Computed values

## Cu3Sn (Pm-3m)
DFT (r2SCAN) results
interband ε2 (3 eV): 8.1
interband ε2 (5 eV): 7.4

## ThRhP (P63/mmc)
DFT (r2SCAN) results
electrons per atom (filled shells, Th 6d): 2.6
band centre from the Fermi level (filled shells, Th 6d): -3.34 eV
electrons per atom (filled shells, Th 5f): 0.6
band centre from the Fermi level (filled shells, Th 5f): -2.17 eV
electrons per atom (filled shells, Rh 4d): 8.3
band centre from the Fermi level (filled shells, Rh 4d): -3.02 eV